Calculated properties

Compound, Space group, System, Method, Remark, Result
"(Ba + Ta)-doped rutile TiO2 (16-f.u. cell, Ti sites substituted with 1 Ba and 2 Ta)", -, "lowest arrangement found, stress-free, space group P1, the ideal rutile cell's axes a ≤ b", LDA, "the same calculation in r2SCAN+rVV10 missed its lab check; the rutile cell is partly reconstructed; the rutile cell can't hold a distortion that may lower it; the cell is polar, so this may be a frozen ferroelectric's response; undoped rutile TiO2 comes out much too soft", frequency of the soft mode polarized along a 90 cm-1; soft phonon frequency for polarization along b 153 cm-1; soft TO mode frequency for E ∥ c 57 cm-1; a-axis soft-mode contribution normalized to the a-axis ionic dielectric constant 0.12; soft-mode share of the b-axis lattice permittivity 0.37; fraction of the c-axis ionic permittivity due to the soft mode 0.25
4H-SiC, #186, "O_i migration, path: the lowest for long-range travel within one plane, charge -2", r2SCAN, not checked against measurements, migration barrier 3.13 eV; activation volume for migration (positive when the barrier increases with pressure) 1.9 Å3
reaction Ru(C6H6)(chd)* → Ru(cyclo[CCHCHCHCHCH])(chd)* + H* on Ru(0001) precovered with 10.1 H per nm², -, "1.59 nm² cell, chd: 1,3-cyclohexadiene", optB88-vdW//rev-vdW-DF2, the same calculation in rev-vdW-DF2 missed its lab check on clean surfaces' barriers; the search may have missed a lower arrangement of the layer; any barrier to entering the layer is left out, transition-state energy relative to the gas-phase reactant -0.65 eV
bare α-Al2O3(0001), -, "ordered monolayer of the carboxylic acid C5H10O2 (R-COOH → RCOO* + H*, R = butyl, H* on a surface anion), 5.11 molecules per nm², 1 per cell", r²SCAN+rVV10 on rev-vdW-DF2 geometries, this kind of calculation missed its lab check; such changes were mostly too negative, WF shift vs. uncoated substrate (flat-band vacuum-level step) -0.29 eV
clean wurtzite ZnO(10-10), -, "C atom (in C6H18HfN3; bonded to 3 H and N; one of 6 alike) of the adsorbed product of the step Hf(NMe2)4 → Hf(NMe2)3* + NMe2*, coverage 0.75 per nm²", PBEsol ΔSCF on r²SCAN+rVV10 geometries, not checked against measurements; the product may have lower forms, shift of the carbon 1s binding energy from that of carbon bonded to 3 H and one N in tetrakis(dimethylamino)hafnium vapour -0.17 eV
the (110) surface of tetragonal (P42/nmc) HfO2, -, "indexed on the primitive cell, with water at a chemical potential of -1.5 eV from a free molecule's energy at 0 K, lowest termination found", r²SCAN+rVV10, not checked against measurements, water coverage 7.7 H2O per nm²
"thermal ALD of molybdenum films on Mo(321) from MoO2Cl2, with B2H6 as the second reactant", -, "doses: 10 Pa for 2 s then 100 Pa for 10 s, with 5 s purges", a mean-field microkinetic model on r²SCAN+rVV10//rev-vdW-DF2 (worse than guessing on published processes), "this model missed its lab check; every site acts as a step edge in the model; saturation is unsure, as dense layers rebuild the surface; no growth of Mo, with solid B favoured; that may be false, as this functional puts deposition too far uphill", net Mo gain per ALD cycle at a substrate temperature of 300 °C 0.00 atoms/nm²; net Mo gain per ALD cycle at a substrate temperature of 400 °C 0.00 atoms/nm²
the reaction CH3NH* → CH3* + NH* on Al/Co-terminated CoAl(110), -, -, RPBE//rev-vdW-DF2, -, forward activation barrier from the adsorbed reactant 1.40 eV
amorphous indium-zinc oxide (2:1 In:Zn), -, "O atom (of a hydroxyl; neighbours In at 2.17 Å (which has 5 O), In at 2.19 Å (6 O); H at 0.991 Å; 0.99 Å from the defect) at interstitial H (charge +1; as a hydroxyl; nearest metals In at 2.4 Å, In at 2.7 Å, In at 2.8 Å, In at 2.9 Å and In at 3.3 Å)", HSE06 on r²SCAN geometries, "such values missed their lab check; a learned potential made the glass; the sign means little, as η is near 1", electric quadrupole coupling constant C_Q of the O-17 nucleus 5.32 MHz; η (EFG) 0.96
gas-phase dissociation Te(OH)(OMe)⁺ → Te(OMe)⁺ + OH, -, -, ωB97M-V//ωB97X-D3(BJ), not checked against measurements, 0 K dissociation energy 3.04 eV
"an extra Zn atom in amorphous SiO2 of ordinary density, built by bond switching", -, mean over cells' lowest sites, DD-PBE0 on r²SCAN geometries, not checked against measurements; the glass is a bond-switching model, ε(2+/0) − E_v 5.30 eV
cubic BAs, -, "O_i center, neutral", r²SCAN + T-matrix and Boltzmann transport, "this method missed its lab check; rough, as an atom is too loosely held to be harmonic", defect density required to reduce the lattice thermal conductivity by 10% at 300 K 9.2e+17 cm⁻³; defect density required to reduce the lattice thermal conductivity by 50% at 300 K 9.8e+18 cm⁻³
isolated system of one neutral copper atom and one neutral lanthanum atom, -, lowest electronic state found, scalar-relativistic r²SCAN, -, splitting between the two lowest-energy electron configurations found (R = 0.3 Å) 0.75 eV; splitting between the two lowest-energy electron configurations found (R = 0.35 Å) 0.80 eV; splitting between the two lowest-energy electron configurations found (R = 0.4 Å) 0.72 eV; splitting between the two lowest-energy electron configurations found (R = 0.5 Å) 0.22 eV; splitting between the two lowest-energy electron configurations found (R = 0.7 Å) 0.12 eV; splitting between the two lowest-energy electron configurations found (R = 0.8 Å) 0.05 eV
"self-trapped holes (peroxide, charge state +2) in amorphous Ga-Zn-O (Ga:Zn = 1:5)", -, "on atoms within a few Å of an O site at the top of the valence band, originally bonded to Zn at 1.91 Å, Zn at 1.92 Å, Zn at 2.06 Å, Zn at 2.08 Å", HISS, "a learned potential made the glass; not checked against measurements, and a related check on crystals missed; one site in one model", E_c − ε(2+/0) 2.59 eV; ε(2+/0) − E_v 0.81 eV
O at the coincidence interface of Ru(0001) with Ti(0001), -, "one solute atom per 1.01 nm², matched at 16:13 surface cells, rotated by 13.9°, Ti strained by 2.2% and 2.2%", RPBE, "the same calculation in r2SCAN missed its lab check; an idealized interface, with no sites tried inside the Ti; a lower structure may exist; the conductor would break within itself first", "change in ideal work of separation per segregant atom, Rice-Wang thermodynamic model, segregant on the Ru fracture surface (negative if embrittling) 1.41 eV"
dissociative ionization of gaseous Cd(OH)2 to Cd(OH)⁺ + OH + 2e⁻ by electron impact, -, -, ωB97M-V//ωB97X-D3(BJ), not checked against measurements, reaction threshold energy from thermochemistry at 0 K 11.79 eV